compound & symmetry & case & theory & remark & ΔE vs. P$\bar{4}$m2 order [meV/atom] \\
\hline
tetragonal Al$_{2}$AsSb & P$\bar{4}$m2 & P222-type ordering & PBEsol & - & 0.000 \\
orthorhombic AsGa$_{2}$P & Ima2 & - & PBEsol & - & 0.854 \\
monoclinic Hf$_{3}$O$_{8}$Zr & C2/c & - & TPSS & doubtful: it includes the strain energy of another functional's geometry & 0.462 \\
cubic GaInSb$_{2}$ & F$\bar{4}$3m & - & PBEsol+D3 & - & 6.505 \\